Crystal; Symmetry; Case; Functional; Remark; Result; experiment
trigonal AgGaSeTe; P3m1; -0.8% uniaxial strain parallel to [0001]; DFT (PBEsol); doubtful; energy relative to the unstrained cell 0.169 meV/atom; -
YGa2AlN4; Pm; -; DFT-LDA; doubtful: it includes the strain energy of another functional's geometry; formation energy -1.09 eV per atom; -
tetragonal Ta4WC5; I4/m; +1.5% uniaxial strain parallel to [001]; DFT (PBE); -; mean transverse strain -0.314 %; -
tetragonal ordered GaP0.5Sb0.5; P-4m2; -; DFT (PBE); -; volume 25.1 Å³ per atom; -
hcp elemental iron; P63/mmc; -; r2SCAN meta-GGA; -; "density of states within about 0.2 eV of the Fermi level 1.130 states/eV per atom; mean Fermi velocity 3.911 10⁵ m/s"; -
triclinic RbCdGeAs2; P-1; -2.4% uniaxial strain parallel to [100]; HSE06@PBE; -; computed band gap 1.23 eV; -
rhombohedral ordered Ge1.5Si1.5N4; R3; -; DFT (PBEsol); doubtful: it includes the strain energy of another functional's geometry; formation energy -0.65 eV per atom; -
rhombohedral ordered Ge0.2Si0.8; R3m; -0.75% uniaxial strain parallel to [11-20]; DFT (PBEsol); -; computed smallest direct gap 1.203 eV; -
HfZrO4; P-4m2; -; optB86b-vdW; -; volume 11.1 Å³ per atom; -
defect chalcopyrite ZnGa2Te4; I-4; -; DFT (PBE); -; "density 5.369 g/cm³; mean distance to the nearest neighbour 2.676 Å; lattice constant a 6.066 Å; lattice constant c 12.02 Å; mean distance from the Zn site to its 4 nearest neighbours 2.691 Å"; density = 5.67 g/cm³ (defect chalcopyrite, structure uncertain), a = 5.93, c = 11.8 Å
In6Cr2SnO8; Immm; -; PBE+U; -; formation energy -1.44 eV per atom; -
orthorhombic CrVIrC2; Pnnm; -; DFT (PBE); -; formation energy 0.18 eV per atom; -
zirconium(IV) selenide; -; 2D sheet; r2SCAN meta-GGA; -; electron affinity 5.11 eV; -
rhombohedral InSb3Se6; R3m; -; vdW-DF-C09; doubtful: the gap is so narrow that the bands may be inverted; hole mass (harmonic mean over directions) 0.167 m_e; -
monoclinic CdMnSe2; Cm; (010) in-plane biaxial strain of +1.6%; DFT (PBEsol); -; volume 26.2 Å³ per atom; -
trigonal ordered Si0.5Ge0.25Sn0.25; P3m1; -; DFT (PBE); -; volume 25.0 Å³ per atom; -
rhombohedral Au4Zn; R-3m; (0001) in-plane biaxial strain of +2.4%; PBE+D3(BJ); -; computed band gap 0.00 eV; -
2H-tungsten(IV) selenide; P63/mmc; +3% uniaxial strain parallel to [11-20]; GFN1-xTB (tight binding); -; "energy relative to the unstrained cell 8.584 meV/atom; uniaxial stress, positive in tension 4.669 GPa"; -
cubic CoFe; Pm-3m; +1% uniaxial strain parallel to [111]; DFT (PBEsol); -; "density of states within about 0.2 eV of the Fermi level 0.751 states/eV per atom; spin polarisation near the Fermi level -64.11 %; largest spin moment on one atom 2.693 μB; energy relative to the unstrained cell 1.092 meV/atom; uniaxial stress, positive in tension 3.355 GPa"; unstrained CoFe (Pm-3m): ordered moment = 2.9 μB (for Fe)
cubic CdPtInPb; F-43m; -; DFT (PBE); -; formation energy 0.06 eV per atom; -
orthorhombic ZrNbO4; Pmmn; -; DFT (PBE); doubtful; density of states within about 0.4 eV of the Fermi level 0.508 states/eV per atom; -
wurtzite GaP; P63mc; -; r2SCAN meta-GGA; -; hole mass (harmonic mean over directions) 0.284 m_e; GaP (cubic, F-43m): hole mass = 0.6 m_e
monoclinic AlSc2N3; C2/m; C2/m site ordering, fraction of unlike pairs = 44%; PET-MAD-S 1.6 (machine-learned potential); -; volume 10.3 Å³ per atom; -
orthorhombic perovskite barium metatitanate; -; -; GW (G0W0@PBE); -; computed smallest direct gap 4.586 eV; BaTiO3 (tetragonal, P4mm): smallest direct gap = 3.13 eV (single crystal, 298 K, from k^2 extrapolation, optical absorption edge)